Computed values

C₁₀H₁₁F₄N₃O₆ [C2, monoclinic] / r2SCAN+rVV10 / number of electrons in occupied 2p states per N atom 3.8 / barycentre of the filled part of the N 2p band referenced to the valence band edge Ev -6.44 eV / number of electrons in occupied 2p states per F atom 5.3 / barycentre of the filled part of the F 2p band referenced to the valence band edge Ev -5.43 eV
Sr2NpZrO6 [C2/m] / r2SCAN+U / number of electrons in occupied 6d states per Np atom 1.5 / barycentre of the filled part of the Np 6d band referenced to the valence band edge Ev -4.04 eV / number of electrons in occupied 5f states per Np atom 3.8 / barycentre of the filled part of the Np 5f band referenced to the valence band edge Ev -0.87 eV / number of electrons in occupied 4d states per Zr atom 1.8 / barycentre of the filled part of the Zr 4d band referenced to the valence band edge Ev -4.19 eV
Y₄PdAg₂Al [R-3m, rhombohedral] / DFT-r2SCAN / number of electrons in occupied 3p states per Al atom 2.6 / EF-referenced center of mass of the occupied Al 3p partial DOS -1.87 eV
Gd₂TeS₂ [P-3m1, trigonal] / r2SCAN+rVV10 / number of electrons in occupied 5d states per Gd atom 1.8 / number of electrons in occupied 4f states per Gd atom 7.1 / barycentre of the filled part of the Gd 4f band referenced to the valence band edge Ev -4.84 eV / number of electrons in occupied 5s states per Te atom 1.7 / barycentre of the filled part of the Te 5s band referenced to the valence band edge Ev -10.24 eV / number of electrons in occupied 5p states per Te atom 4.7
La3NiSn [P63/mmc] / DFT-r2SCAN / number of electrons in occupied 5d states per La atom 2.3 / EF-referenced center of mass of the occupied La 5d partial DOS -1.79 eV / number of electrons in occupied 4f states per La atom 0.2 / EF-referenced center of mass of the occupied La 4f partial DOS -1.39 eV / number of electrons in occupied 3d states per Ni atom 8.8 / EF-referenced center of mass of the occupied Ni 3d partial DOS -2.53 eV
Sr₂Cu₃AgGa₄ [P-4m2, tetragonal] / DFT-r2SCAN / number of electrons in occupied 3d states per Cu atom 9.7 / EF-referenced center of mass of the occupied Cu 3d partial DOS -3.13 eV / number of electrons in occupied 4d states per Ag atom 9.7 / EF-referenced center of mass of the occupied Ag 4d partial DOS -5.35 eV / number of electrons in occupied 4s states per Ga atom 1.4 / EF-referenced center of mass of the occupied Ga 4s partial DOS -6.14 eV
Pd₂Pt₅Sb [Pbam, orthorhombic] / DFT-r2SCAN / number of electrons in occupied 4d states per Pd atom 9.3 / EF-referenced center of mass of the occupied Pd 4d partial DOS -2.97 eV / number of electrons in occupied 5d states per Pt atom 9.0 / EF-referenced center of mass of the occupied Pt 5d partial DOS -3.17 eV / number of electrons in occupied 5s states per Sb atom 1.6 / EF-referenced center of mass of the occupied Sb 5s partial DOS -10.67 eV
ZrPdIn [P-62m, hexagonal] / DFT-r2SCAN / number of electrons in occupied 5p states per In atom 2.4 / EF-referenced center of mass of the occupied In 5p partial DOS -2.85 eV
V₄C₂P [Cmcm, orthorhombic] / DFT-r2SCAN / number of electrons in occupied 3d states per V atom 3.9 / EF-referenced center of mass of the occupied V 3d partial DOS -2.90 eV / number of electrons in occupied 2p states per C atom 3.3 / EF-referenced center of mass of the occupied C 2p partial DOS -4.60 eV / number of electrons in occupied 3p states per P atom 3.7 / EF-referenced center of mass of the occupied P 3p partial DOS -5.14 eV
NpIr₂Si₂ [P4/nmm, tetragonal] / DFT-r2SCAN / number of electrons in occupied 3p states per Si atom 2.7 / EF-referenced center of mass of the occupied Si 3p partial DOS -4.26 eV
YAgPd₆O₈ [Pm-3, cubic] / DFT-r2SCAN / number of electrons in occupied 4d states per Ag atom 9.9 / EF-referenced center of mass of the occupied Ag 4d partial DOS -2.54 eV / number of electrons in occupied 4d states per Y atom 1.2 / EF-referenced center of mass of the occupied Y 4d partial DOS -4.79 eV / number of electrons in occupied 4d states per Pd atom 8.6 / EF-referenced center of mass of the occupied Pd 4d partial DOS -3.03 eV
Y[B(OH)₄](SO₄)·2H₂O [P-1, triclinic] / r2SCAN+rVV10 / number of electrons in occupied 3p states per S atom 1.2 / barycentre of the filled part of the S 3p band referenced to the valence band edge Ev -6.08 eV / number of electrons in occupied 2p states per O atom 4.9 / barycentre of the filled part of the O 2p band referenced to the valence band edge Ev -3.02 eV
YMn₂Ge₂ [I4/mmm, tetragonal] / DFT-r2SCAN / number of electrons in occupied 4p states per Ge atom 3.4 / EF-referenced center of mass of the occupied Ge 4p partial DOS -3.37 eV
Sr₃Al₂Bi₄ [C2/c, monoclinic] / r2SCAN+rVV10 / number of electrons in occupied 3p states per Al atom 1.9 / number of electrons in occupied 6s states per Bi atom 1.7 / barycentre of the filled part of the Bi 6s band referenced to the valence band edge Ev -11.03 eV / number of electrons in occupied 6p states per Bi atom 4.3 / barycentre of the filled part of the Bi 6p band referenced to the valence band edge Ev -2.27 eV
Y₄SiSe₃ [Cmmm, orthorhombic] / DFT-r2SCAN / number of electrons in occupied 4d states per Y atom 2.1 / number of electrons in occupied 3p states per Si atom 3.3 / EF-referenced center of mass of the occupied Si 3p partial DOS -2.14 eV / number of electrons in occupied 4p states per Se atom 4.7 / EF-referenced center of mass of the occupied Se 4p partial DOS -4.87 eV
MnNbPdSe₄ [Cm, monoclinic] / DFT-r2SCAN / number of electrons in occupied 4p states per Se atom 4.5 / EF-referenced center of mass of the occupied Se 4p partial DOS -3.64 eV
NiV(BO3)2 [P-1] / r2SCAN+U / number of electrons in occupied 2p states per O atom 5.0 / barycentre of the filled part of the O 2p band referenced to the valence band edge Ev -4.01 eV
Au₂HfTe₃ [C2/m, monoclinic] / r2SCAN+rVV10 / number of electrons in occupied 5p states per Te atom 4.4 / barycentre of the filled part of the Te 5p band referenced to the valence band edge Ev -3.30 eV
Pt₈Ga₂Si [C2/m, monoclinic] / DFT-r2SCAN / number of electrons in occupied 3p states per Si atom 2.7 / EF-referenced center of mass of the occupied Si 3p partial DOS -5.48 eV
TlTa₃O₆(SeO₃)₂ [P-3m1, trigonal] / DFT-r2SCAN / number of electrons in occupied 4p states per Se atom 2.1 / barycentre of the filled part of the Se 4p band referenced to the valence band edge Ev -4.73 eV / number of electrons in occupied 2p states per O atom 4.9 / barycentre of the filled part of the O 2p band referenced to the valence band edge Ev -2.48 eV
Sn₂H₃CPO₃Cl₂ [P-1, triclinic] / r2SCAN+rVV10 / number of electrons in occupied 3p states per Cl atom 5.5 / barycentre of the filled part of the Cl 3p band referenced to the valence band edge Ev -2.13 eV
CaAg₆Ge₂ [P4/mmm, tetragonal] / DFT-r2SCAN / number of electrons in occupied 4d states per Ag atom 9.8 / EF-referenced center of mass of the occupied Ag 4d partial DOS -4.91 eV / number of electrons in occupied 4s states per Ge atom 1.6 / EF-referenced center of mass of the occupied Ge 4s partial DOS -8.82 eV / number of electrons in occupied 4p states per Ge atom 3.5 / EF-referenced center of mass of the occupied Ge 4p partial DOS -2.98 eV
C14H24Cu2O22 [P-1] / r2SCAN+rVV10 / number of electrons in occupied 2p states per O atom 4.8 / barycentre of the filled part of the O 2p band referenced to the valence band edge Ev -4.09 eV
Ti2FeIr2AuAl2 [P-4m2] / DFT-r2SCAN / number of electrons in occupied 3d states per Ti atom 2.9 / EF-referenced center of mass of the occupied Ti 3d partial DOS -2.70 eV / number of electrons in occupied 3d states per Fe atom 6.9 / EF-referenced center of mass of the occupied Fe 3d partial DOS -2.00 eV / number of electrons in occupied 5d states per Ir atom 8.1 / EF-referenced center of mass of the occupied Ir 5d partial DOS -3.49 eV
MgPt₅Bi [P4/mmm, tetragonal] / DFT-r2SCAN / number of electrons in occupied 5d states per Pt atom 9.1 / EF-referenced center of mass of the occupied Pt 5d partial DOS -3.12 eV / number of electrons in occupied 6s states per Bi atom 1.7 / EF-referenced center of mass of the occupied Bi 6s partial DOS -11.57 eV / number of electrons in occupied 6p states per Bi atom 3.2 / EF-referenced center of mass of the occupied Bi 6p partial DOS -4.02 eV
Zr₃Ir [I-42m, tetragonal] / DFT-r2SCAN / number of electrons in occupied 4d states per Zr atom 3.1 / EF-referenced center of mass of the occupied Zr 4d partial DOS -1.77 eV / number of electrons in occupied 5d states per Ir atom 7.9 / EF-referenced center of mass of the occupied Ir 5d partial DOS -3.35 eV
TlHoSe₂ [R-3m, rhombohedral] / r2SCAN+rVV10 / number of electrons in occupied 6s states per Tl atom 1.9 / barycentre of the filled part of the Tl 6s band referenced to the valence band edge Ev -5.03 eV / number of electrons in occupied 6p states per Tl atom 0.9 / number of electrons in occupied 5d states per Ho atom 1.8 / number of electrons in occupied 4p states per Se atom 4.6 / barycentre of the filled part of the Se 4p band referenced to the valence band edge Ev -2.76 eV
GdCmV₂O₈ [I-4m2, tetragonal] / DFT-r2SCAN / Cm 5f PDOS per atom integrated over occupied states 7.1 / ε_5f − E_VBM (Cm, occupied states) -0.44 eV / number of electrons in occupied 3d states per V atom 2.9 / barycentre of the filled part of the V 3d band referenced to the valence band edge Ev -3.73 eV / number of electrons in occupied 2p states per O atom 4.8 / barycentre of the filled part of the O 2p band referenced to the valence band edge Ev -2.70 eV
tavorite-type LiCo(SO₄)F / r2SCAN+U / number of electrons in occupied 2p states per F atom 5.8 / barycentre of the filled part of the F 2p band referenced to the valence band edge Ev -3.93 eV
CrMnPtGa [F-43m, cubic] / DFT-r2SCAN / number of electrons in occupied 3d states per Cr atom 5.1 / EF-referenced center of mass of the occupied Cr 3d partial DOS -2.37 eV / number of electrons in occupied 3d states per Mn atom 5.5 / EF-referenced center of mass of the occupied Mn 3d partial DOS -3.34 eV / number of electrons in occupied 5d states per Pt atom 9.0 / EF-referenced center of mass of the occupied Pt 5d partial DOS -4.24 eV
Fr₆At₂Br₃ [C2/m, monoclinic] / r2SCAN+rVV10 / number of electrons in occupied 6p states per At atom 5.7 / EF-referenced center of mass of the occupied At 6p partial DOS -3.74 eV / number of electrons in occupied 4p states per Br atom 5.8 / EF-referenced center of mass of the occupied Br 4p partial DOS -4.54 eV
MgGa₄Al [P6/mmm, hexagonal] / DFT-r2SCAN / number of electrons in occupied 4s states per Ga atom 1.2 / EF-referenced center of mass of the occupied Ga 4s partial DOS -5.90 eV / number of electrons in occupied 4p states per Ga atom 2.2 / EF-referenced center of mass of the occupied Ga 4p partial DOS -4.10 eV / number of electrons in occupied 3p states per Al atom 1.8 / EF-referenced center of mass of the occupied Al 3p partial DOS -4.82 eV